DFT results

C10H4Br2N4S4 (P21/c) by r²SCAN+rVV10 → average Bader volume per C atom 10.1 Å³, average Bader volume per H atom 6.8 Å³, average Bader volume per N atom 16.0 Å³, average Bader volume per S atom 22.0 Å³, average Bader volume per Br atom 35.3 Å³
sodium zinc chromium fluoride (NaZnCrF₆) (P3̄1c, no. 163) by r²SCAN+U → average Bader volume per Na atom 8.4 Å³, average Bader volume per Zn atom 8.7 Å³, average Bader volume per Cr atom 7.5 Å³, average Bader volume per F atom 14.8 Å³
InUCl6 (R-3) by r²SCAN+U → average Bader volume per In atom 31.2 Å³, average Bader volume per U atom 17.4 Å³, average Bader volume per Cl atom 34.4 Å³
Mn₂RhPt₉ intermetallic (P4/mmm, no. 123) by r2SCAN → average Bader volume per Mn atom 9.5 Å³, average Bader volume per Rh atom 13.5 Å³, average Bader volume per Pt atom 16.4 Å³
SrGe2As2 (P42mc) by r²SCAN+rVV10 → average Bader volume per Sr atom 20.7 Å³, average Bader volume per Ge atom 20.8 Å³, average Bader volume per As atom 31.4 Å³
Ni6SnGe (P-6m2) by r2SCAN → average Bader volume per Ni atom 11.1 Å³, average Bader volume per Sn atom 14.3 Å³, average Bader volume per Ge atom 13.3 Å³
C₁₅H₉NO₂ (P1̄, no. 2) by r²SCAN+rVV10 → average Bader volume per C atom 9.7 Å³, average Bader volume per H atom 6.3 Å³, average Bader volume per O atom 17.3 Å³, average Bader volume per N atom 15.6 Å³
Ag3Ga8Al2 (C2/m) by r2SCAN → average Bader volume per Ag atom 18.7 Å³, average Bader volume per Ga atom 19.4 Å³, average Bader volume per Al atom 12.8 Å³
hafnium palladium antimonide (Hf₃Pd₄Sb₄) (Pm, no. 6) by r2SCAN → average Bader volume per Hf atom 15.2 Å³, average Bader volume per Pd atom 19.6 Å³, average Bader volume per Sb atom 26.0 Å³
C₁₀H₈N₆O₇ (P1̄, no. 2) by r²SCAN+rVV10 → average Bader volume per C atom 8.5 Å³, average Bader volume per H atom 4.4 Å³, average Bader volume per O atom 15.8 Å³, average Bader volume per N atom 10.8 Å³
chalcopyrite AgAlSe₂ (I4̄2d, no. 122) by r2SCAN → average Bader volume per Ag atom 23.3 Å³, average Bader volume per Al atom 6.3 Å³, average Bader volume per Se atom 34.4 Å³
C18H33N3O5 (P1) by r²SCAN+rVV10 → average Bader volume per C atom 7.9 Å³, average Bader volume per H atom 6.6 Å³, average Bader volume per O atom 16.4 Å³, average Bader volume per N atom 13.2 Å³
lanthanum magnesium germanide (La₄Mg₅Ge₆) (Cmc2₁, no. 36) by r2SCAN → average Bader volume per La atom 24.2 Å³, average Bader volume per Mg atom 7.4 Å³, average Bader volume per Ge atom 39.3 Å³
strontium manganese tungsten oxide (Sr₂MnWO₆) (C2/m, no. 12) by r²SCAN+U → average Bader volume per Sr atom 16.1 Å³, average Bader volume per Mn atom 9.3 Å³, average Bader volume per W atom 8.4 Å³, average Bader volume per O atom 13.3 Å³
LaNiCu₁₁ intermetallic (C2/m, no. 12) by r2SCAN → average Bader volume per La atom 19.6 Å³, average Bader volume per Ni atom 12.4 Å³, average Bader volume per Cu atom 12.7 Å³
Y12MgCu6 (Im-3) by r2SCAN → average Bader volume per Y atom 22.0 Å³, average Bader volume per Mg atom 42.2 Å³, average Bader volume per Cu atom 28.3 Å³